Crystal	Case	Functional	Remark	Transition-state energy relative to the adsorbed state [eV]
bare TiN(100)	reaction ZrCp(NMe2)3 → Zr(C5H5)(NMe2)2* + NMe2* (ZrCp(NMe2)3 = (cyclopentadienyl)tris(dimethylamido)zirconium) at a full inhibitor layer of butanethiol (bound by BuSH → C4H9S* + ½ H2; 5.6 per nm²), less one molecule per cell,, 1.78 nm² cell	optB88-vdW//r²SCAN+rVV10	not checked against measurements; from a constrained structure, not a true saddle; its electronic state is in doubt; the inhibitors move aside, over an unknown barrier; the reference layer relaxed to a lower form	5.59